Calculated properties

Q: What does LAK on r2SCAN geometries give for a Zn atom (bonded to 4 O at 1.93 to 2.05 Å) in amorphous ternary oxide containing indium and zinc in a mole ratio of 1 to 5 (pristine structure from quench run 3) (remark: such values missed their lab check; a learned potential made the glass)?
A: The zinc-67 quadrupolar coupling C_Q is -26.6 MHz.